First-principles data

| Crystal | Space group | Functional | Result |
|---|---|---|---|
| GeLi4MnO6 | C2 | r2SCAN+U shifted to the HSE06 gap | static refractive index n(0) 2.01; electronic contribution to the dielectric constant 4.03; RI at 589 nm 2.07; Δn(λ → ∞) 0.109; birefringence (λ = 589 nm) 0.126; constringence 23 |
| ClH2O2Tb | P2_1/m | r2SCAN shifted to the HSE06 gap | static refractive index n(0) 1.80; electronic contribution to the dielectric constant 3.24; RI at 589 nm 1.82; Δn(λ → ∞) 0.055; birefringence (λ = 589 nm) 0.057; constringence 53 |
| BeRbS4U | P2_1/m | r2SCAN shifted to the HSE06 gap | static refractive index n(0) 2.83; electronic contribution to the dielectric constant 8.00; RI at 589 nm 2.93; Δn(λ → ∞) 0.696; birefringence (λ = 589 nm) 0.658; direct optical absorption onset E_onset at 1 μm⁻¹ 1.01 eV |
| BeBr4InRb | P2_1/m | r2SCAN+rVV10 shifted to the HSE06 gap | static refractive index n(0) 1.91; electronic contribution to the dielectric constant 3.66; RI at 589 nm 1.97; Δn(λ → ∞) 0.025; birefringence (λ = 589 nm) 0.030; constringence 21 |
| AgCl3Pd | C2/m | r2SCAN+rVV10 shifted to the HSE06 gap | static refractive index n(0) 2.24; electronic contribution to the dielectric constant 5.02; RI at 589 nm 2.53; Δn(λ → ∞) 0.520; birefringence (λ = 589 nm) 0.843; direct optical absorption onset E_onset at 1 μm⁻¹ 2.19 eV |
| Br6Cs2GeMg | Fm-3m | r2SCAN+rVV10 shifted to the HSE06 gap | static refractive index n(0) 2.01; electronic contribution to the dielectric constant 4.05; RI at 589 nm 2.10; constringence 14; direct optical absorption onset E_onset at 1 μm⁻¹ 3.57 eV; calculated optical absorption onset relative to E_g 0.45 eV |
| Rb2K5O2I3 | I4/mmm | r2SCAN+rVV10 shifted to the HSE06 gap | static refractive index n(0) 1.72; electronic contribution to the dielectric constant 2.95; RI at 589 nm 1.77; Δn(λ → ∞) 0.025; birefringence (λ = 589 nm) 0.034; direct optical absorption onset E_onset at 1 μm⁻¹ 2.54 eV |
| C20H32Cl9In3P4 | P1 | r2SCAN+rVV10 shifted to the HSE06 gap | static refractive index n(0) 1.74; electronic contribution to the dielectric constant 3.03; RI at 589 nm 1.78; Δn(λ → ∞) 0.119; birefringence (λ = 589 nm) 0.135; constringence 27 |